DFT results

With DFT (r2SCAN), we obtain for Sc<sub>3</sub>Cu<sub>4</sub>Ge<sub>2</sub>Si<sub>2</sub> (No. 71) an ε<sub>2</sub>^inter(0.5 eV) of 42, an ε<sub>2</sub>^inter(0.75 eV) of 21, an ε<sub>2</sub>^inter(1 eV) of 19, an ε<sub>2</sub>^inter(1.25 eV) of 18, an ε<sub>2</sub>^inter(1.5 eV) of 22 and an ε<sub>2</sub>^inter(2 eV) of 22. With DFT (r2SCAN), we obtain for Dy<sub>2</sub>AuAl<sub>6</sub>Si<sub>4</sub> (No. 166) an ε<sub>2</sub>^inter(3 eV) of 17 and an ε<sub>2</sub>^inter(5 eV) of 10. Calculations on Pt<sub>7</sub>CuGe<sub>2</sub> (No. 139) with DFT (r2SCAN) yield an ε<sub>2</sub>^inter(3 eV) of 11 and an ε<sub>2</sub>^inter(5 eV) of 6.3. With r²SCAN+rVV10, we obtain for Ba<sub>2</sub>LaAl<sub>2</sub>P<sub>4</sub> (No. 12) an ε<sub>2</sub>^inter(3 eV) of 7.0 and an ε<sub>2</sub>^inter(5 eV) of 11. With DFT (r2SCAN), we obtain for CaNiTa<sub>2</sub>N<sub>4</sub> (No. 63) an ε<sub>2</sub>^inter(0.5 eV) of 43, an ε<sub>2</sub>^inter(0.75 eV) of 15, an ε<sub>2</sub>^inter(1 eV) of 6.9, an ε<sub>2</sub>^inter(1.25 eV) of 4.8, an ε<sub>2</sub>^inter(1.5 eV) of 3.7 and an ε<sub>2</sub>^inter(2 eV) of 9.5. Calculations on PdPtSb<sub>2</sub> (No. 164) with DFT (r2SCAN) yield an ε<sub>2</sub>^inter(3 eV) of 8.6 and an ε<sub>2</sub>^inter(5 eV) of 8.3. Calculations on CaAg2Au4Sn (R-3m) with DFT (r2SCAN) yield an ε<sub>2</sub>^inter(3 eV) of 5.8 and an ε<sub>2</sub>^inter(5 eV) of 4.4. With r²SCAN+rVV10, we obtain for BaGeSb (No. 187) an ε<sub>2</sub>^inter(0.5 eV) of 11, an ε<sub>2</sub>^inter(0.75 eV) of 17, an ε<sub>2</sub>^inter(1 eV) of 13, an ε<sub>2</sub>^inter(1.25 eV) of 11, an ε<sub>2</sub>^inter(1.5 eV) of 9.8 and an ε<sub>2</sub>^inter(2 eV) of 13. With r²SCAN+rVV10, we obtain for In<sub>7</sub>Sn<sub>2</sub>Bi<sub>3</sub> (No. 10) an ε<sub>2</sub>^inter(0.5 eV) of 207, an ε<sub>2</sub>^inter(0.75 eV) of 120, an ε<sub>2</sub>^inter(1 eV) of 83, an ε<sub>2</sub>^inter(1.25 eV) of 58, an ε<sub>2</sub>^inter(1.5 eV) of 46 and an ε<sub>2</sub>^inter(2 eV) of 27. Calculations on Co<sub>2</sub>FeGa (No. 123) with DFT (r2SCAN) yield an ε<sub>2</sub>^inter(0.5 eV) of 20, an ε<sub>2</sub>^inter(0.75 eV) of 19, an ε<sub>2</sub>^inter(1 eV) of 37, an ε<sub>2</sub>^inter(1.25 eV) of 30, an ε<sub>2</sub>^inter(1.5 eV) of 27 and an ε<sub>2</sub>^inter(2 eV) of 31. Calculations on Cu<sub>15</sub>Al<sub>4</sub>Ge (No. 123) with DFT (r2SCAN) yield an ε<sub>2</sub>^inter(0.5 eV) of 63, an ε<sub>2</sub>^inter(0.75 eV) of 20, an ε<sub>2</sub>^inter(1 eV) of 10, an ε<sub>2</sub>^inter(1.25 eV) of 6.4, an ε<sub>2</sub>^inter(1.5 eV) of 6.6 and an ε<sub>2</sub>^inter(2 eV) of 4.1. With r²SCAN+rVV10, we obtain for In5Bi2Te (Cm) an ε<sub>2</sub>^inter(0.5 eV) of 95, an ε<sub>2</sub>^inter(0.75 eV) of 55, an ε<sub>2</sub>^inter(1 eV) of 44, an ε<sub>2</sub>^inter(1.25 eV) of 43, an ε<sub>2</sub>^inter(1.5 eV) of 43 and an ε<sub>2</sub>^inter(2 eV) of 31. Calculations on Ta<sub>3</sub>Ru<sub>4</sub>Zn (No. 123) with DFT (r2SCAN) yield an ε<sub>2</sub>^inter(0.5 eV) of 25, an ε<sub>2</sub>^inter(0.75 eV) of 27, an ε<sub>2</sub>^inter(1 eV) of 24, an ε<sub>2</sub>^inter(1.25 eV) of 21, an ε<sub>2</sub>^inter(1.5 eV) of 27 and an ε<sub>2</sub>^inter(2 eV) of 27. With r²SCAN+rVV10, we obtain for YBiS (P4/nmm) an ε<sub>2</sub>^inter(0.5 eV) of 9.1, an ε<sub>2</sub>^inter(0.75 eV) of 2.2, an ε<sub>2</sub>^inter(1 eV) of 1.0, an ε<sub>2</sub>^inter(1.25 eV) of 0.52, an ε<sub>2</sub>^inter(1.5 eV) of 0.37 and an ε<sub>2</sub>^inter(2 eV) of 0.63. With DFT (r2SCAN), we obtain for Ag<sub>7</sub>Ga (No. 225) an ε<sub>2</sub>^inter(3 eV) of 2.1 and an ε<sub>2</sub>^inter(5 eV) of 4.0. With r²SCAN+rVV10, we obtain for Cs<sub>2</sub>Tl<sub>2</sub>Te<sub>2</sub>Se (No. 12) an ε<sub>2</sub>^inter(0.5 eV) of 9.0, an ε<sub>2</sub>^inter(0.75 eV) of 8.3, an ε<sub>2</sub>^inter(1 eV) of 9.1, an ε<sub>2</sub>^inter(1.25 eV) of 15, an ε<sub>2</sub>^inter(1.5 eV) of 9.4 and an ε<sub>2</sub>^inter(2 eV) of 3.9. Calculations on Ni6RuGa (Fmmm) with DFT (r2SCAN) yield an ε<sub>2</sub>^inter(3 eV) of 13 and an ε<sub>2</sub>^inter(5 eV) of 5.8. Calculations on MgGa<sub>3</sub> (No. 139) with DFT (r2SCAN) yield an ε<sub>2</sub>^inter(0.5 eV) of 59, an ε<sub>2</sub>^inter(0.75 eV) of 97, an ε<sub>2</sub>^inter(1 eV) of 70, an ε<sub>2</sub>^inter(1.25 eV) of 70, an ε<sub>2</sub>^inter(1.5 eV) of 68 and an ε<sub>2</sub>^inter(2 eV) of 27. With DFT (r2SCAN), we obtain for RuRhCuSi (No. 216) an ε<sub>2</sub>^inter(3 eV) of 13 and an ε<sub>2</sub>^inter(5 eV) of 7.7. With DFT (r2SCAN), we obtain for Y<sub>2</sub>Zn<sub>2</sub>Sn (No. 65) an ε<sub>2</sub>^inter(0.5 eV) of 45, an ε<sub>2</sub>^inter(0.75 eV) of 23, an ε<sub>2</sub>^inter(1 eV) of 15, an ε<sub>2</sub>^inter(1.25 eV) of 22, an ε<sub>2</sub>^inter(1.5 eV) of 19 and an ε<sub>2</sub>^inter(2 eV) of 19. Calculations on BaGaAl (No. 5) with DFT (r2SCAN) yield an ε<sub>2</sub>^inter(0.5 eV) of 16, an ε<sub>2</sub>^inter(0.75 eV) of 18, an ε<sub>2</sub>^inter(1 eV) of 18, an ε<sub>2</sub>^inter(1.25 eV) of 15, an ε<sub>2</sub>^inter(1.5 eV) of 15 and an ε<sub>2</sub>^inter(2 eV) of 17. With DFT (r2SCAN), we obtain for LiPuN<sub>2</sub> (No. 141) an ε<sub>2</sub>^inter(3 eV) of 7.0 and an ε<sub>2</sub>^inter(5 eV) of 8.1. With DFT (r2SCAN), we obtain for NiPdGe (No. 189) an ε<sub>2</sub>^inter(3 eV) of 13 and an ε<sub>2</sub>^inter(5 eV) of 8.3. With DFT (r2SCAN), we obtain for TcPt<sub>3</sub> (No. 139) an ε<sub>2</sub>^inter(3 eV) of 22 and an ε<sub>2</sub>^inter(5 eV) of 5.6.